Simulation summary

We ran r2SCAN meta-GGA on Mn2FeAlC (P4/mmm) and found that its ΔH_f is -0.14 eV per atom. When Sb1 Sn2 Ti6 (#189) is calculated with r2SCAN meta-GGA, the imaginary part of the interband dielectric function at 0.5 eV is 63, the imaginary part of the interband dielectric function at 0.75 eV is 38, the imaginary part of the interband dielectric function at 1 eV is 45, the imaginary part of the interband dielectric function at 1.25 eV is 39, the imaginary part of the interband dielectric function at 1.5 eV is 27 and the imaginary part of the interband dielectric function at 2 eV is 12.